{"formula": "HfSi₂", "sg": "No. 63", "case": "free-standing [100] nanowire (d = 0.47 nm), 4 atoms per repeat, as HfSi3", "xc": "r2SCAN meta-GGA", "remark": "magnetic here, unlike the bulk, perhaps spuriously", "Fermi-level DOS per atom [states/(eV atom)]": 0.429}
{"formula": "Al₃Pt₂", "sg": "No. 164", "case": "free-standing [101̄0] nanowire (d = 0.44 nm), 7 atoms per repeat, as Al4Pt3", "xc": "r2SCAN meta-GGA", "remark": "partly reconstructed from the ideal cut", "smeared DOS at EF (Fermi level inside the gap) [states/(eV atom)]": 0.107}
{"formula": "IrAl", "sg": "Pm-3m", "case": "free-standing 2.44 nm diameter [100] nanowire, 104 atoms per repeat, as Al52Ir52", "xc": "PBEsol on rescaled r2SCAN geometries", "Fermi-level DOS per atom [states/(eV atom)]": 0.245}
{"formula": "CoSi", "sg": "No. 198", "case": "random distribution of interstitial oxygen, 3.1 per 100 lattice sites, begun with parallel moments", "xc": "DFT (PBEsol)", "Fermi-level DOS per atom [states/(eV atom)]": 0.26}
{"formula": "CW", "sg": "No. 187", "case": "freestanding (0001) thin film (t = 1.28 nm), 9 atomic layers, both faces W-terminated, with 6.8 N atoms/nm² adsorbed in an ordered layer on the top face", "xc": "PBEsol + non-self-consistent spin-orbit coupling on rescaled r2SCAN geometries", "Fermi-level DOS normalized per conductor atom [states/(eV atom)]": 0.297}
{"formula": "structurally amorphous Ru₃₆Al₂₄C₄₀", "case": "melt-quenched", "xc": "r2SCAN on PBEsol geometries", "remark": "some light atoms bonded to each other; not fully relaxed; a learned potential made the glass", "g(EF) [states/(eV atom)]": 0.31}
{"formula": "structurally amorphous Ru₃₀Al₄₅C₂₅", "case": "melt-quenched", "xc": "r2SCAN on PBEsol geometries", "remark": "some light atoms bonded to each other; not fully relaxed; a learned potential made the glass", "g(EF) [states/(eV atom)]": 0.30}
{"formula": "Al₃Cu₂", "sg": "No. 164", "case": "freestanding (101̄0) thin film (t = 0.78 nm), 7 atomic layers, both faces Al-terminated", "xc": "PBEsol on rescaled r2SCAN geometries", "Fermi-level DOS per atom [states/(eV atom)]": 0.390}
{"formula": "AlRu", "sg": "No. 221", "case": "silicon atoms randomly occupying aluminum lattice sites, 11.8 per 100 lattice sites, or 24% of the Al sites", "xc": "DFT (PBEsol)", "Fermi-level DOS per atom [states/(eV atom)]": 0.70}
{"formula": "OsSi", "sg": "No. 221", "case": "free-standing [110] nanowire (d = 1.18 nm), 36 atoms per repeat, as Os18Si18", "xc": "r2SCAN meta-GGA", "remark": "magnetic here, unlike the bulk, perhaps spuriously; functionals differ widely on its moments; its moments gain little, and may vanish with more k-points", "Fermi-level DOS per atom [states/(eV atom)]": 0.538}
{"formula": "NbP", "sg": "I41md", "case": "free-standing 0.66 nm thick (112) film, 6 atomic layers, unlike faces with the top one Nb-terminated, with 3.4 N atoms/nm² adsorbed in an ordered layer on the top face", "xc": "r2SCAN meta-GGA", "remark": "magnetic here, unlike the bulk, perhaps spuriously; functionals differ widely on its moments", "Fermi-level DOS normalized per conductor atom [states/(eV atom)]": 0.587}
{"formula": "CoSi₂", "sg": "No. 225", "case": "iridium atoms randomly occupying cobalt lattice sites, 2.9 per 100 lattice sites, or 9% of the Co sites", "xc": "r2SCAN on PBEsol geometries", "Fermi-level DOS per atom [states/(eV atom)]": 0.30}
{"formula": "Os", "sg": "No. 194", "case": "freestanding (0001) thin film (t = 0.65 nm), 3 atomic layers, with 7.7 N atoms/nm² adsorbed in an ordered layer on the top face", "xc": "PBEsol + non-self-consistent spin-orbit coupling on rescaled r2SCAN geometries", "Fermi-level DOS normalized per conductor atom [states/(eV atom)]": 0.923}
{"formula": "Al₃Ru₂", "sg": "No. 139", "case": "freestanding (110) thin film (t = 0.65 nm), 3 atomic layers", "xc": "PBEsol + non-self-consistent spin-orbit coupling on rescaled r2SCAN geometries", "Fermi-level DOS per atom [states/(eV atom)]": 0.578}
{"formula": "Al₃Zr", "sg": "No. 139", "case": "freestanding (101) thin film (t = 1.22 nm), D023 structure, 25 atomic layers, both faces Al-terminated and cut 0.49 Å above the next Al layer", "xc": "PBEsol + non-self-consistent spin-orbit coupling on rescaled r2SCAN geometries", "Fermi-level DOS per atom [states/(eV atom)]": 0.678}
{"formula": "Al₂Cu", "sg": "No. 140", "case": "platinum atoms randomly occupying copper lattice sites, 11.9 per 100 lattice sites, or 36% of the Cu sites", "xc": "LDA on PBEsol geometries", "Fermi-level DOS per atom [states/(eV atom)]": 0.36}
{"formula": "Mo3Al", "sg": "Pm-3n", "case": "free-standing 0.81 nm diameter [110] nanowire, 24 atoms per repeat, as Al6Mo18", "xc": "RPBE on rescaled r2SCAN geometries", "remark": "functionals differ widely on its moments; its moments gain little, and may vanish with more k-points", "Fermi-level DOS per atom [states/(eV atom)]": 1.06}
{"formula": "Ta2Si", "sg": "I4/mcm", "case": "free-standing 0.83 nm diameter [100] nanowire, 21 atoms per repeat, as Ta14Si7", "xc": "PBEsol on rescaled r2SCAN geometries", "remark": "functionals differ widely on its moments", "Fermi-level DOS per atom [states/(eV atom)]": 0.482}
{"formula": "Al₃Sc", "sg": "No. 221", "case": "molybdenum atoms randomly occupying scandium lattice sites, 12.0 per 100 lattice sites, or 48% of the Sc sites", "xc": "DFT (PBEsol)", "Fermi-level DOS per atom [states/(eV atom)]": 0.51}
{"formula": "Si₂Ti", "sg": "No. 70", "case": "tungsten atoms randomly occupying titanium lattice sites, 11.9 per 100 lattice sites, or 36% of the Ti sites", "xc": "LDA on PBEsol geometries", "Fermi-level DOS per atom [states/(eV atom)]": 0.35}
{"formula": "NbSi₂", "sg": "No. 180", "case": "freestanding (0001) thin film (t = 1.32 nm), 6 atomic layers", "xc": "PBEsol on rescaled r2SCAN geometries", "Fermi-level DOS per atom [states/(eV atom)]": 0.663}
{"formula": "NTa", "sg": "No. 187", "case": "freestanding (101̄0) thin film (t = 3.05 nm), 24 atomic layers, unlike faces with the top one Ta-terminated", "xc": "PBEsol + non-self-consistent spin-orbit coupling on rescaled r2SCAN geometries", "Fermi-level DOS per atom [states/(eV atom)]": 0.160}
{"formula": "Co", "sg": "No. 194", "case": "random distribution of interstitial oxygen, 3.1 per 100 lattice sites, begun with parallel moments", "xc": "r2SCAN on PBEsol geometries", "remark": "this functional tends to overestimate metals' moments", "Fermi-level DOS per atom [states/(eV atom)]": 0.74}
{"formula": "HfN", "sg": "No. 225", "case": "freestanding (100) thin film (t = 1.35 nm), 6 atomic layers", "xc": "PBEsol on rescaled r2SCAN geometries", "Fermi-level DOS per atom [states/(eV atom)]": 0.252}